Simulation summary

C-type yttrium sesquioxide, nearest-neighbor H$_{i}$–N$_{O}$ pair, charge 0, C1 symmetry, local vibrational mode: the 3rd highest of 3, a bend or wag of H across its bond to N
functional: DFT (r2SCAN)
harmonic frequency ω: 714 cm⁻¹
harmonic vibrational frequency with the defect's ¹⁴N replaced by ¹⁵N: 713 cm⁻¹

amorphous In-Ga oxide (In:Ga = 1:2), H atom (neighbours In at 1.81 Å (which has 4 O), In at 1.86 Å (5 O); nearest O at 2.28 and 2.51 Å) at interstitial H (charge -1; as H on metal; nearest metals In at 1.8 Å, In at 1.9 Å, Ga at 2.6 Å, Ga at 3.0 Å and Ga at 3.1 Å)
functional: HSE06 on r2SCAN geometries
remark: such values missed their lab check, which had only other elements; a learned potential made the glass; usually not the lowest form at this charge; includes a lasting rearrangement of the glass
quadrupolar coupling C_Q(²H): 0.071 MHz
asymmetry parameter of the nuclear quadrupole interaction: 0.20

elementary step H$_{2}$O$_{2}$* → OOH* + H* on O-covered Mo(110) with 10.7 preadsorbed O atoms per nm², slab area 1.12 × 10⁻¹⁴ cm² per cell
functional: harmonic transition-state theory on rev-vdW-DF2
remark: this method missed its lab check on clean surfaces' barriers; an adsorbed state may be short-lived; the layer has a lower arrangement that the search missed; only an estimate, as no saddle converged
lg(k$_{fwd}$/s⁻¹) at 200 °C: 4.8
lg(k$_{fwd}$/s⁻¹) at 300 °C: 6.1
lg(k$_{fwd}$/s⁻¹) at 400 °C: 7.0

V_Si near the polar-face nitrided SiO$_{2}$–4H-SiC interface, 0.6 Å into the 4H-SiC from interface 1, the Si face, (0001), of 4H-SiC against nitrided SiO2, at a site bonded to 3 C + 1 N, Fermi level at the VBM of 4H-SiC, against Si
functional: HISS
remark: one site in one model; a broken-symmetry spin state; not checked against measurements
formation energy, charge state -1: 10.33 eV

initially clean, unterminated 4H-SiC(11-20) after adsorbing 7.5 nm⁻² of H, periodic surface cell, 1.07 nm² in area
functional: r2SCAN+rVV10
avg. Bader partial charge prior to modification, surface C binding 1 added H: -2.77 e
mean net atomic charge (Bader) after modification, surface C with 1 added H neighbours: -2.20 e
mean C–Si back-bond length before modification, for back bonds that stay intact, surface C bonded to 1 of the added H: 1.796 Å
average backbond length to Si after the modification for surface C bound to 1 of the added H (intact backbonds only): 1.873 Å

amorphous ternary oxide containing gallium and zinc in a mole ratio of 1 to 1, O atom (bonded to 2 Ga and 1 Zn; to 2 Ga and 2 Zn without the defect; 2.72 Å from the defect) at an O vacancy (charge 0; the missing O was bonded to 4 Zn; nearest metals Zn at 1.8 Å, Zn at 1.8 Å, Zn at 1.9 Å, Zn at 3.0 Å and Ga at 3.3 Å)
functional: DFT (r2SCAN)
remark: not checked against measurements; a learned potential made the glass; with the core hole its sign may differ
O 1s binding energy shift in the initial-state approximation, relative to the O mean in the pristine film: 0.03 eV
initial-state chemical shift of the O 1s XPS binding energy from the same atom's defect-free value: 0.03 eV

Si-Si scission by F⁻(aq) (Si model cluster: SiF$_{3}$-Si(OH)$_{3}$), with 3 extra explicit water molecules and 1 M etchant, via an associative route other than the lowest route identified
functional: ωB97M-V/C-PCM//B3LYP-D4
remark: this method missed its lab check; rough, as a constrained structure stands in for a saddle
largest free energy barrier at 25 °C measured from the reactants or any preceding minimum: 93.4 kJ/mol

luzonite Ga$_{0.75}$Al$_{0.25}$As (P-43m, cubic), Ti$_{Ga}$, ordered alloy
functional: DD-RSH-CAM
remark: less sure for a partly filled d or f shell; this method missed its lab check
(+1/0) donor level above the valence band: 0.22 eV
(+1/0) donor level below the conduction band: 1.67 eV
(0/-1) acceptor level above the valence band: 1.28 eV
(0/-1) acceptor level below the conduction band: 0.61 eV

Al$_{2}$O$_{3}$/As-terminated In$_{0.5}$Ga$_{0.5}$As(001), O atom (bonded to 1 H at 0.96 Å and 2 Al at 1.76 to 1.98 Å; bonded to the added H; 1.3 Å into the amorphous Al2O3 from the interface) at interstitial H (charge +1; 0.3 Å into the amorphous Al2O3 from the interface) in a stack
functional: HSE06 ΔSCF
remark: atoms' shifts narrowly missed their lab check; one small model of the interface; the alloy is an ordered stand-in; includes a wider rearrangement of the stack
ΔBE(O 1s) vs. the interior mean of defect-free amorphous Al$_{2}$O$_{3}$: 1.40 eV

single Mn adatom on clean InP(110)
functional: r2SCAN+rVV10
remark: this method missed its lab check on metal adatoms; one such structure, met by chance
free-atom-referenced adsorption energy once the atom has entered or restructured the surface: -3.032 eV

the aqueous oxidation of the Si-Sb bond of SiH2(OH)-SbH2 (a cluster model of antimony-doped silicon) by H2SO5, 3 further explicit waters, etchant at 1 mol/L, its parts already together, an alternative to the lowest path found, multistep oxidation
functional: LC-ωPBE-D3(BJ)/SMD//B3LYP-D4
remark: this method missed its lab check
largest free energy barrier at 25 °C measured from the reactants or any preceding minimum: 90.5 kJ/mol

Ru_Al antisite 4.2 Å below the Al/Ru-terminated RuAl(110) surface
functional: BEEF-vdW on rescaled rev-vdW-DF2 geometries
remark: the same calculation in rev-vdW-DF2 missed its lab check on pure metals; magnetic, but relaxed without spin
substitution energy E$_{sub}$ (Ru on the Al site, elemental solid reference states): 2.20 eV

cubic diamond (carbon), nearest-neighbor N$_{C}$–Mg$_{C}$ pair, charge 0, spin 1/2, about Cs symmetry, nucleus: C with 3 C at 1.48 to 1.49 Å and 1 Mg at 1.84 Å, 3.0 Å from the atom with the most spin, mean of 2 alike
functional: hybrid DFT (HSE06)
¹³C hyperfine tensor eigenvalue with the smallest absolute value: 5.32 MHz
principal ¹³C hyperfine coupling constant of intermediate magnitude: 5.50 MHz
principal ¹³C hyperfine coupling constant of largest magnitude: 35.0 MHz
core-polarization contribution to the ¹³C isotropic hyperfine coupling constant: -11.0 MHz

second intermediate in the aqueous cleavage of the Si-O bond of SiF3-OTi(OH)3 (a cluster model of a silicate of Ti) by OH⁻, 3 further explicit waters, etchant at 1 mol/L, associative path; at this point: adduct
functional: B3LYP-D4/C-PCM
d(Si–O) for the bond to the leaving group: 1.747 Å

reaction Co(acac)2(g) + 2 SiH4(g) → CoSi2(s) + 6/5 CH2CCCCH2(g) + 4 CO(g) + 43/5 H2(g), acac: acetylacetonate
functional: RPBE//rev-vdW-DF2
remark: this method missed its lab check, putting depositions too far uphill
reaction energy from total electronic energies: 7.86 eV
Gibbs free energy of reaction at 200 °C and 1 bar partial pressure of each gas: -0.73 eV
Gibbs free energy of reaction at 300 °C and 1 bar partial pressure of each gas: -2.21 eV
Gibbs free energy of reaction at 400 °C and 1 bar partial pressure of each gas: -3.70 eV

one extra Ir atom in porous carbon-doped silicon oxide (SiCOH) with two methyl groups for each three Si, charge q = +1, average of all cells
functional: HSE06 on r2SCAN geometries
remark: not checked against measurements; the glass is a bond-switching model; a lower path may be missing; a saddle is unconfirmed
effective migration barrier over 10 Å, measured from the lowest site: 3.73 eV